Computed values

gas-phase reaction MoF4 + H2 → MoHF3 + HF | transition-state theory on r2SCAN-D4//PBE0-D3(BJ) (remark: not checked against measurements; oxidative addition wasn't searched) | common logarithm of the pseudo-unimolecular rate constant in s⁻¹ at 200 °C with the co-reactant at 100 Pa: -8.2 | common logarithm of the pseudo-unimolecular rate constant in s⁻¹ at 300 °C with the co-reactant at 100 Pa: -5.9 | common logarithm of the pseudo-unimolecular rate constant in s⁻¹ at 400 °C with the co-reactant at 100 Pa: -4.4
the aqueous conversion of [B(C4H4O6)(OH)2]⁻ (tetrahedral, singlet, ligand bound by 1 alcohol O and 1 carboxyl O, protonated at alcohol O and carboxyl O) to [B(C4H3O6)(OH)]⁻ (trigonal planar, singlet, ligand bound by 2 alcohol O, protonated at carboxyl O), balanced by liquid water; ligand, in any protonation state: L-tartrate | PBE0-D3(BJ)/SMD//B3LYP-D4 with no outer waters (remark: not checked against measurements) | Gibbs energy change under standard-state conditions at 25 °C: -4.0 kJ mol⁻¹
MnP-type WP [Pnma] | r2SCAN+rVV10//rev-vdW-DF2 (remark: not checked against measurements) | ΔE_f (from solid W and black phosphorus): -0.41 eV/atom
an extra Cu atom in amorphous ZnSnO3, charge +2, Fermi level at mid-gap, mean over cells' lowest sites | PBEsol on r2SCAN geometries (remark: not checked against measurements; a learned potential made the glass) | dissolution energy relative to bulk Cu: -0.47 eV | solution energy relative to a free Cu atom: -4.55 eV
ZnO(10-10) (wurtzite, clean surface), Cl atom (bonded to 2 Zn of the surface) of the adsorbed product of the step MoO2Cl* → MoO2* + Cl* (earlier: MoO2Cl2 dissociates at its bond to Cl), surface coverage 0.75 nm⁻² | PBEsol ΔSCF on r2SCAN+rVV10 geometries (remark: its lab check passed, but had no case like this; the product may have lower forms) | Cl 2p3/2 XPS binding energy referred to the vacuum level of the surface before adsorption and calibrated to a single measured peak: 203.75 eV
the reaction H2* → 2 H* on Mo(110) precovered with 4.5 N(CH3)2 per nm², 1.12 nm² cell | optB88-vdW//rev-vdW-DF2 (remark: the same calculation in rev-vdW-DF2 missed its lab check on clean surfaces' barriers; the layer rearranges into a higher form than its reference, and a lower one may exist; no saddle, as the path falls straight to the products) | maximum energy along the proposed path relative to the separately adsorbed products: 1.36 eV | energy of the highest point on the proposed path relative to the gas-phase reactant: 0.02 eV
Y2Cu2In [P4/mbm], r2SCAN structure | LAK + Boltzmann transport with a constant mean free path (remark: the same calculation in r2SCAN missed its lab check) | ordinary low-field Hall coefficient R_H for B ∥ a at 295 K (negative for electrons): 1.23 ×10⁻¹⁰ m³/C | normal Hall coefficient at 295 K in a weak magnetic field parallel to c (negative for n-type conduction): 2.11 ×10⁻¹⁰ m³/C | direction-averaged initial slope dρ_H/dB of the ordinary Hall resistivity at 295 K (negative if electron-like): 1.52 ×10⁻¹⁰ m³/C
amorphous InGaZnO4 of low density (5.53 g/cm³), Ga atom (bonded to 4 O; 3.58 Å from the defect) at an O vacancy holding one H (charge -1; as H on metal; the missing O was bonded to 1 In, 1 Ga and 2 Zn; nearest metals Ga at 1.9 Å, Zn at 2.0 Å, In at 2.2 Å, Zn at 2.7 Å and Ga at 3.5 Å) | LAK on r2SCAN geometries (remark: such values missed their lab check; a learned potential made the glass; it may ionize in a larger cell; metals trap two of the electrons, and in HSE06 such forms are almost never as stable as charge +1) | NQCC C_Q for Ga-71: 16.0 MHz
gas-phase reaction e + WCl3(OH) → WCl2(OH) + Cl⁺ + 2e | CCSD(T)//ωB97X-D3(BJ) (remark: not checked against measurements) | 0 K thermochemical limit for the reaction: 16.58 eV
one Ni atom on free-standing single-layer h-BN from which one hexagonal ring of six atoms is removed | HSE06+rVV10 on r2SCAN+rVV10 geometries (remark: the same calculation in r2SCAN+rVV10 missed its lab check) | binding strength at the deepest site, measured from the isolated atom (positive if bound): 4.56 eV | energy at the global minimum site vs. adatom on the pristine sheet: -4.33 eV
amorphous indium-gallium oxide (3:1 In:Ga), In atom (bonded to 5 O at 2.04 to 2.13 Å), quenched sample no. 1, free of defects | DFT (r2SCAN) (remark: such values missed their lab check, which had only other elements; a learned potential made the glass) | C_Q(¹¹⁵In): 269 MHz | electric-field-gradient (EFG) asymmetry η: 0.34
zinc blende GeSi, Sc atom occupying a Ge lattice site (Sc_{Ge}) | DFT (r2SCAN) | scandium Bader net charge at a total defect charge of 0: 1.48 e | scandium Bader net charge at a total defect charge of -1: 1.56 e
CH3 adsorbed on Al/Co-terminated CoAl(110), in-plane cell area 0.91 nm² | RPBE//rev-vdW-DF2 (remark: not checked against measurements; a forced packing, past saturation; the program warned about an electronic state) | integral adsorption energy per adsorbate at 12.1 nm⁻² (negative if bound): -0.67 eV
a-In–Ga–Zn–O with cation ratio In:Ga:Zn = 2:1:2, Zn atom (bonded to 4 O at 1.90 to 2.12 Å), quenched sample no. 2, free of defects | LAK on r2SCAN geometries (remark: such values missed their lab check; a learned potential made the glass) | ⁶⁷Zn NMR quadrupolar coupling parameter C_Q: -26.6 MHz
a-SiO2 slab with 4.1 surface OH per nm², reaction [C11H19O2]* + Mo(CO)6 → [C11H19O2]Mo(CO)5* + CO at a full inhibitor layer of 2,2,6,6-tetramethyl-3,5-heptanedione (enol) (bound by Hthd + OH* → C11H19O2* + H2O; 1.4 per nm²), A = 1.45 nm², P = 10 Pa | transition-state theory on HSE06-D3(BJ)//r2SCAN+rVV10 (remark: not checked against measurements; an unconfirmed saddle; one patch of a glass that a learned potential made; the reference layer relaxed to a lower form; the slab has a lower form; with estimated vibrations) | log10(k/s⁻¹) from the adsorbed state at 250 °C: -8.1
an isolated pair of neutral Sb and I atoms, lowest electronic state found, head-on collision, by centre-of-mass energy | scalar-relativistic Hartree-Fock (remark: not checked against measurements) | distance of closest approach r_0 at E = 1 eV: 2.241 Å | distance of closest approach r_0 at E = 3 eV: 2.119 Å | distance of closest approach r_0 at E = 10 eV: 1.890 Å | distance of closest approach r_0 at E = 30 eV: 1.619 Å | distance of closest approach r_0 at E = 100 eV: 1.291 Å | distance of closest approach r_0 at E = 300 eV: 1.018 Å